1. monoclinic Ga$_{2}$InN$_{3}$ (space group Cm, monoclinic): DFT-PBE hole mass (harmonic mean over directions) 0.187 m_e